Q: What does PBEsol on r2SCAN geometries give for H on O's site (2.1 Å into the amorphous HfO2 from the electrode's outer plane; nearest its centre are H at 0.0 Å, Hf at 2.0 Å and Hf at 2.1 Å) in a stack of junction of amorphous HfO2 and amorphous SiO2 between TiN(001) slabs with its oxygen content raised by 1.7 atoms per square nanometer (remark: atoms' shifts narrowly missed their lab check; one small model of the interface)?
A: The defect-induced N 1s XPS binding energy shift in the initial-state approximation, averaged over 2 atoms located 2.8 Å from the center of the defect is 0.12 eV, the initial-state contribution to the defect-induced O 1s binding-energy shift of an atom 3.1 Å from the defect's center is 0.08 eV, the initial-state contribution to the defect-induced N 1s binding-energy shift of an atom 3.1 Å from the defect's center is 0.08 eV, the initial-state contribution to the defect-induced O 1s binding-energy shift of an atom 3.2 Å from the defect's center is 0.15 eV, the initial-state contribution to the defect-induced N 1s binding-energy shift of an atom 3.2 Å from the defect's center is 0.05 eV and the initial-state contribution to the defect-induced O 1s binding-energy shift of an atom 3.3 Å from the defect's center is 0.06 eV.

Q: What does r2SCAN meta-GGA give for the asymmetric 46.4° grain boundary (12 -11 5)/(16 -3 -5) (Σ29) in CsCl-type NiAl?
A: The ΔV/A is 0.26 Å, the closest Al-Al approach is 2.55 Å, the nearest-neighbor Al-Ni distance (shortest) is 2.26 Å and the closest Ni-Ni approach is 2.39 Å.

Q: What does rev-vdW-DF2//r2SCAN+rVV10 give for the ligand transfer F* + SiCl2(CH3)2 → Cl* + SiFCl(CH3)2, which hands Cl to a top Y atom (originally bonded to 3 O and 3 F) on fluorinated bixbyite Y2O3(111), with 3.1 F per nm² (1.94 nm² cell) (remark: not checked against measurements)?
A: The pre-reaction adsorption energy, negative for a bound state is -0.68 eV, the overall reaction energy, separated reactants to separated products is -0.39 eV, the energy of the adsorbed products relative to the separated reactants, before desorption is -1.11 eV and the desorption energy (E_des) of the gas-phase product is 0.72 eV.

Task: estimate the harmonic transition-state theory on optB88-vdW//rev-vdW-DF2 result for scission of SiCl2I* into SiCl2* and I* on the (100) face of the δ phase of Ni2Si terminated by Ni (axes b < a < c) (remark: the same calculation in rev-vdW-DF2 missed its lab check on barriers).
Answer: log10 of the reverse rate coefficient in s⁻¹ per surface site at 300 °C, for unit coverages of the reacting species 7.8

Q: What does r2SCAN+rVV10 give for a substrate-free ZrO2 film with a thickness of 2 cation layers, cut parallel to the (111) plane of the polar Pca21 crystal (c as the polar axis, uptake of 4 H2O per surface plus transfer of 1 H⁺ from the positive to the negative surface, cell area 46 Å²) (remark: not checked against measurements)?
A: The E_surf (mean of both faces, relative to the crystal and free H2O at 0 K) is -0.30 J/m2, the energy above the monoclinic bulk (space group P21/c), with H2O referenced to the free molecule at 0 K is -181.0 meV per cation, the parent-crystal ΔE vs. bulk monoclinic (P21/c) is 34.8 meV per cation and the total adsorption energy E_ads of H2O per cell, referenced to the clean film (negative = exothermic) is -10.022 eV.

Task: estimate the r2SCAN meta-GGA result for P on Si's site next to Ti on Si's site in beta-Si3N4 (space group P63/m) (charge 0, C1 symmetry, atom: the defect's P, with 4 N as neighbours).
Answer: largest principal self-force constant with all other atoms frozen 56.9 eV/Å², self-force constant along the middle principal axis with the rest of the lattice frozen 45.0 eV/Å² and on-site force constant along the softest direction (all other atoms fixed) 39.3 eV/Å²

Task: estimate the harmonic transition-state theory on RPBE//rev-vdW-DF2 result for CHNCH(ads) → HCN(ads) + CH(ads) on Si-terminated t-MoSi2(112) (remark: the surface itself rearranges).
Answer: log10 of the forward rate constant in s⁻¹ at 200 °C 0.8, log10 of the forward rate constant in s⁻¹ at 300 °C 2.9, log10 of the forward rate constant in s⁻¹ at 400 °C 4.4 and log10 of the reverse rate coefficient in s⁻¹ per surface site at 300 °C, for unit coverages of the reacting species -4.7

Q: What does r2SCAN+rVV10 give for one CO2 molecule in phosphosilicate glass with one P to eight Si (modelled as Si32P4O74) (at one cell's bottleneck, in a ring of 10 Si and 10 O atoms, centred 2.09 Å from the nearest atom of the undisturbed glass, closest contact C to O 2.52 Å, at the transition state) (remark: the glass is a bond-switching model)?
A: The 7th highest harmonic frequency from the guest-only partial Hessian is 160 1/cm and the 8th highest harmonic frequency from the guest-only partial Hessian is 150 1/cm.